First-principles data

According to DD-PBE0 on HSE06 geometries, W on Hf's site next to a vacancy of Hf in HfZrO4 [Pc] (polar orthorhombic phase, Hf and Zr in alternate (001) planes, charge -3, spin 1/2, about C1 symmetry, nucleus: Zr with 7 O at 1.94 to 2.46 Å, 3.87 Å from the atom with the most spin) (remark: not checked against measurements) has a ⁹¹Zr quadrupole coupling constant C_Q of -27.1 MHz.
According to LAK on r2SCAN geometries, a Ga atom (neighbours O at 1.80, 1.84, 1.85 and 1.89 Å; nearest metal Ga at 2.95 Å; 4.45 Å from the defect) at an O vacancy (charge +1; the missing O was bonded to 2 Ga and 1 Zn; nearest metals Ga at 1.6 Å, Zn at 1.8 Å, Ga at 3.1 Å, Zn at 3.3 Å and Ga at 3.5 Å) in amorphous GaZnO_x (Ga/Zn = 2/1) (remark: not checked against measurements; a learned potential made the glass; the isotropic part lacks core polarization; this form is never the stable one in HSE06) has an isotropic average Tr(A)/3 of the ⁶⁹Ga hyperfine tensor of 79.8 MHz, a ⁶⁹Ga principal hyperfine coupling (smallest in magnitude) of 76.2 MHz, an intermediate-magnitude ⁶⁹Ga A-tensor principal component of 76.3 MHz and a principal value of A(⁶⁹Ga) with the largest magnitude of 86.9 MHz.